First-principles data

CsKZn2As2 (11-20) surface [P-3m1], 10.5 Å film
functional: HSE06 hybrid DFT
electron affinity: 2.33 eV

SrMgSe2 (11-20) surface [R-3m], 10.3 Å film
functional: HISS
electron affinity: 2.30 eV

RuAsSe (010) surface [P21/c], 9.1 Å film
functional: HISS
electron affinity: 4.43 eV

In3AlAs4 (11-20) surface [P3m1], 8.4 Å film
functional: DFT (PBEsol)
electron affinity: 3.94 eV

Cs2SnCl2I2 (100) surface [I4/mmm], 5.5 Å film
functional: DFT (PBEsol)
electron affinity: 2.46 eV

LiGaSi2O6 clinopyroxene (001) surface [C2/c], 5.0 Å film
functional: r2SCAN+D4
electron affinity: 3.93 eV

PbBrI (010) surface [Pnma], 11.2 Å film
functional: DFT (PBEsol)
electron affinity: 3.98 eV

Mg2C [Fm-3m], (110) surface, 15.3 Å film
functional: HISS
electron affinity: 2.79 eV

wurtzite aluminum phosphide (11-20) surface, 7.7 Å film
functional: DFT-LDA
electron affinity: 4.12 eV

LaPtSbO6 (11-20) surface [P312], 10.5 Å film
functional: vdW-DF2
electron affinity: 5.56 eV

TiMnO4 (001) surface [P2/c], 4.9 Å film
functional: HISS
remark: not the ground state
electron affinity: 5.75 eV

HgBr2 (mercuric bromide) [P-3m1], two-dimensional crystal, 1 layer
functional: mBEEF
electron affinity: 4.97 eV

Hg2SeTe (100) surface [P-4m2], 15.7 Å film
functional: r2SCAN meta-GGA
electron affinity: 4.90 eV

NaF3 (11-20) surface [R-3m], 5.6 Å film
functional: vdW-DF2
electron affinity: 6.71 eV

Bi2OSF2 (110) surface [Pmc21], 6.9 Å film
functional: r2SCAN meta-GGA
electron affinity: 3.61 eV

HgZn3STe3 (010) surface [Amm2], 21.2 Å film
functional: DFT (PBEsol)
electron affinity: 4.91 eV

In2SnO5 (001) surface [Cmcm], 15.7 Å film
functional: DFT (PBEsol)
electron affinity: 5.47 eV

Ga4BAs4Sb (11-20) surface [R3m], 7.9 Å film
functional: HSE06 hybrid DFT
electron affinity: 3.88 eV

In3As2Sb [Cmc21], (110) surface, 8.6 Å film
functional: HSE06 hybrid DFT
electron affinity: 3.71 eV

Bi5SbS3Te6, neutral S vacancy (site 1 of 3) in a sheet, 30-atom cell
functional: HSE06 hybrid DFT
remark: doubtful: the cells may differ in a second way, such as a distortion that only some of them made, so their differences needn't come from the stated change
electron affinity: 4.08 eV

Rb2Hg2SnI4 (101) surface [I4/mmm], 12.5 Å film
functional: r2SCAN meta-GGA
electron affinity: 3.92 eV

Al5P2Sb3 [Imm2], (100) surface, 8.3 Å film
functional: vdW-DF3-opt2
electron affinity: 4.29 eV

CdAs2 (cadmium diarsenide) [P21/c], (001) surface plane, 8.2 Å film
functional: DFT (PBEsol)
electron affinity: 4.19 eV

InAl2NAs2, (11-20) surface slab, about 8 Å thick (on the ordered crystal's own axes), with P for the outermost As
functional: DFT (PBEsol)
electron affinity: 4.53 eV